Computed values

V_Sn defect in a suspended 1T-SnS2 monolayer was studied in r2SCAN+rVV10 (remark: the same atoms are lower as another defect; such values missed their lab check), where its (0/−) level relative to the valence band maximum equals 1.96 eV, its (0/−) level's depth below the conduction band minimum equals 0.00 eV, its (0/-1) transition level referenced to vacuum equals -5.16 eV, its (2+/0) level relative to the valence band maximum equals 0.25 eV, its (2+/0) level's depth below the conduction band minimum equals 1.71 eV and its (+2/0) transition level referenced to vacuum equals -6.87 eV. the gas-phase dissociative electron attachment e⁻ + SnMe(NH2)3 → SnMe(NH2)2 + NH2⁻ was studied in B2GP-PLYP-D3(BJ)//ωB97X-D3(BJ) (remark: not checked against measurements), where its Eth (thermochemical, 0 K) equals 2.48 eV. layered hexagonal (held flat) GaN with La on 8.33% of the cation sites (stress-free, one quasi-random Ga44La4N48 cell) was studied in r2SCAN+rVV10, where its mean atomic charge of Ga from Bader analysis equals 1.67 e, its mean atomic charge of La from Bader analysis equals 1.84 e and its mean atomic charge of N from Bader analysis equals -1.69 e. TiF4 + HCl → TiClF3 + HF (gas-phase protonolysis) was studied in transition-state theory with Eckart tunneling on CCSD(T)//ωB97X-D3(BJ) (remark: the same calculation in ωB97M-V missed its lab check on rates; its basis overbinds saddles with such heavy atoms, so the barrier is probably too low), where its log₁₀ of the second-order rate constant (cm³ molecule⁻¹ s⁻¹) in the infinite-pressure limit at 100 °C equals -19.8, its log₁₀ of the second-order rate constant (cm³ molecule⁻¹ s⁻¹) in the infinite-pressure limit at 200 °C equals -18.3, its log₁₀ of the second-order rate constant (cm³ molecule⁻¹ s⁻¹) in the infinite-pressure limit at 300 °C equals -17.3 and its log₁₀ of the second-order rate constant (cm³ molecule⁻¹ s⁻¹) in the infinite-pressure limit at 400 °C equals -16.5. Within HISS, the O2 interstitial in amorphous In-Ga oxide with a cation ratio of In:Ga = 1:5 (cavity-adjacent position occupied in the 0 charge state by spin-triplet O2, both O atoms uncoordinated by metal) (remark: a learned potential made the glass; not checked against measurements, and a related check on crystals missed; one site in one model; includes a lasting rearrangement of the glass) is found to have an effective U parameter (correlation energy) of 0.49 eV. O at an interstitial site in a-InGaZnO4 (at a site where it rests at charge 0 as a peroxide ion, with O bonded to Ga at 1.99 Å, Zn at 2.06 Å, In at 2.30 Å, and O bonded to Zn at 1.99 Å, Zn at 2.20 Å, Fermi level at the conduction band minimum, against ½O2) was studied in HISS (remark: a learned potential made the glass; not checked against measurements, and a related check on crystals missed; a single hole may be bound too weakly; one site in one model), where its energy required to form the defect in charge state -1 equals -0.27 eV. Within scalar-relativistic MP2, an isolated pair of neutral V and Os atoms (lowest electronic state found, spin-unrestricted) (remark: less sure, as one determinant describes the pair poorly; unlike r2SCAN's) is found to have a 2M_S at R = 1.8 Å of 3. an isolated neutral Zn–Se atom pair (energies in the center-of-mass system, collision at zero impact parameter, lowest state found) was studied in scalar-relativistic MP2 (remark: not checked against measurements), where its classical turning point at 1000 eV equals 0.582 Å and its classical turning point at 3000 eV equals 0.4047 Å.